Calculations on a loss peak (mostly the Ge-H stretch of GeH2 bonded to two Si) in the infrared difference spectrum (after less before, reacting groups only, field normal to the surface, 20 cm-1 line width) of the step H* + H* → H2(g) (with one atom from each of two neighbouring top atoms that aren't dimerised (GeH-H and GeH-H); each site atom also has an outer H) on H-terminated Si(001)-(2×1) (2.4 nm² cell) with r2SCAN+rVV10 (remark: not checked against measurements; this method's intensities are noisy on Si and Ge, and weak ones by twofold or more; the product may have lower forms) yield an infrared intensity lost (per cell, as that of one line of the same height) of 20 km/mol.